DFT results

With DFT (r2SCAN), we obtain for monoclinic Hf7Si (space group #11) a mean atomic volume of 21.1 Å^3/atom.
Calculations on monoclinic Bi4Co3IO14 (space group #8) with r2SCAN+U yield a mean atomic volume of 13.0 Å^3/atom.
With DFT (r2SCAN), we obtain for monoclinic CrSi3 (space group #11) a mean atomic volume of 13.8 Å^3/atom.
Calculations on orthorhombic LiSc2O3 (space group #65) with DFT (r2SCAN) yield a mean atomic volume of 10.2 Å^3/atom.